Simulation summary

CuAlTe2 in I-42d, Re substituting for Al, 1 in 8 / GAM / substitutional energy: 2.92 eV
ringwoodite (Mg2SiO4), Te substitutional on Mg, 1 in 8 / DFT (r2SCAN) / substitutional energy: 8.66 eV